Computed values

* Cd4 Hg4 S7 Te1 [P1, #1]: PET-OMat-S (machine-learned potential) aggregate shear-wave velocity V_S 1.601 km/s, Debye characteristic temperature from elastic data 177.2 K
* Ni1 S6 Ti3 [P-31c, #163], cobalt replacing nickel, substitution level 1/4: DFT-LDA density of states within about 0.4 eV of the Fermi energy 0.478 states/eV per atom
* MgHfPtPd [F-43m]: HSE06 hybrid DFT density of states within about 0.2 eV of the Fermi energy 0.428 states/eV per atom, mean Fermi velocity ⟨v_F⟩ 7.475 10⁵ m/s
* B1 Mg2 Pd2 Pt4 [I4/mmm, #139]: PET-OMAD-S (machine-learned potential) (remark: without LO-TO splitting) highest optical phonon frequency at Γ 668 cm-1
* Cu1 K2 P1 [Cmcm, #63], nickel replacing copper, substitution level 1/8: HSE06 hybrid DFT substitutional energy -0.08 eV
* Co5NiCu2 [Pmm2], Mn substituting for Co (next to 8 Co and 4 Cu), 1 in 20: HISS density of states within about 0.4 eV of the Fermi energy 0.243 states/eV per atom, spin polarisation near the Fermi level -12.61 %, net spin magnetic moment per cell 42.76 μB, largest local spin magnetic moment μ_spin 3.861 μB
* MgCd4S5 [I-4m2], (100) surface, 8.2 Å film: HSE06 hybrid DFT ionisation energy 6.65 eV
* titanium ditelluride (TiTe₂) [P6₃mc, #186], two-dimensional (2D) nanosheet, 3-layer-thick film: DFT-LDA density of states within about 0.2 eV of the Fermi energy 0.495 states/eV per atom
* Ni1 P2 Zr1 [P4/nmm, #129], sulfur replacing phosphorus (8-fold site), substitution level 1/16: GGA-PBEsol substitutional energy 0.11 eV
* Ba1 Ca1 Pb1 [P4/nmm, #129], (101) face, film thickness 8.9 Å: HISS conduction band minimum below the vacuum level 3.68 eV
* B1 Pt3 [P222₁, #17], neutral missing platinum atom (site 2 of 3), 32-atom supercell, Pt-rich conditions: r2SCAN+SOC (remark: doubtful: it includes the strain energy of another functional's geometry) formation enthalpy 1.13 eV
* In2 Se1 Te1 [P-6m2, #187], arsenic replacing tellurium, doped with 12.5% arsenic: HSE06+D3(BJ) (remark: doubtful) net spin magnetic moment per cell 0.500 μB, largest local spin magnetic moment μ_spin 0.093 μB
* Co3Ni [R-3m], (11-20) surface, 4.9 Å film: vdW-DF-C09 (remark: doubtful: it includes the strain energy of another functional's geometry) specific surface energy 3.27 J/m2
* HgTl2PbBr4 [C2/m]: SevenNet-l3i5 (machine-learned potential) (remark: doubtful: it relaxed to a cell whose proportions differ from the given one's by over 8%) formation energy -0.82 eV per atom
* Pt1 S6 Ta2 [C2/m, #12], two-dimensional (2D) nanosheet, 2-layer-thick film: SCAN+rVV10 E_vac − E_F 5.68 eV
* In2 N1 Ti2 [R-3m, #166]: r2SCAN meta-GGA volume per atom 16.4 Å³/atom
* ZnSiCS [P3m1]: WC calculated energy band gap 1.23 eV
* CuCNS [P63mc], Bi substituting for S, 1 in 8: r2SCAN meta-GGA substitutional energy 2.35 eV
* As1 C1 Nb1 Ti1 [P-6m2, #187], (11-20) face, film thickness 8.1 Å: r2SCAN meta-GGA calculated energy band gap 0.00 eV
* N3 Zr4 [P-1, #2], hafnium replacing zirconium (5-fold site), substitution level 1/16: r2SCAN+SOC density of states within about 0.4 eV of the Fermi energy 0.364 states/eV per atom
* Ge1 In2 La3 [P-3m1, #164], (10-10) face, film thickness 9.3 Å: AM05 (remark: doubtful: it includes the strain energy of another functional's geometry) specific surface energy 0.97 J/m2
* Al1 Ru4 Ta2 Ti1 [P4/mmm, #123], (110) face, film thickness 4.4 Å: r2SCAN meta-GGA E_vac − E_F 4.58 eV
* Al1 As5 B2 Ga2 [Cm, #8], (010) face, film thickness 7.4 Å: r2SCAN+SOC (remark: doubtful: it includes the strain energy of another functional's geometry) specific surface energy 0.75 J/m2
* zircon-type EuCrO₄, (110) face, film thickness 10.3 Å: GGA-PBEsol largest local spin magnetic moment μ_spin 6.439 μB
* Au3NbTe4 [P-43m], Se substituting for Te, 1 in 16: r2SCAN-L (remark: doubtful: it includes the strain energy of another functional's geometry) substitutional energy -0.19 eV
* Cs3 H5 Pd1 [P4/mbm, #127], neutral missing cesium atom (10-fold site), 36-atom host supercell: GGA-PBEsol (remark: doubtful) net spin magnetic moment per cell 0.967 μB
* Ga2 S2 Te1 [I4₁md, #109], tungsten replacing gallium, substitution level 1/16: HSE06 hybrid DFT unit-cell parameter a 7.210 Å, length of lattice vector c 10.29 Å, average distance from the dopant site to its 4 nearest neighbors 2.408 Å, per-atom volume change ΔV/V_0 1.428 %
* Al5 Ta1 Ti4 [P4/mmm, #123], (110) face, film thickness 5.9 Å: MACE-MPA-0 (machine-learned potential) specific surface energy 1.72 J/m2
* Ru2AlP [Cmcm], (100) surface, 6.1 Å film: GGA-PBEsol calculated energy band gap 0.00 eV
* Cl3 I1 N1 V1 [P-1, #2]: rev-vdW-DF2 calculated direct band gap 1.113 eV
* Ga1 Mg1 Sc1 [P6₃/mmc, #194], neutral missing gallium atom, 36-site supercell, all Δμ = 0 relative to the elemental phases: BEEF-vdW (remark: doubtful: it includes the strain energy of another functional's geometry) formation enthalpy 2.18 eV
* Cs2 H5 N1 [Cm, #8]: GGA-PBEsol hole effective mass m_h* harmonically averaged over directions 1.095 m_e, arithmetic mean of the Voigt and Reuss shear moduli 3.91 GPa, aggregate Young's modulus Y (VRH) 10.33 GPa, Poisson's ratio (Voigt–Reuss–Hill average) 0.323, polycrystalline longitudinal elastic wave velocity v_l 2.218 km/s, aggregate shear-wave velocity V_S 1.135 km/s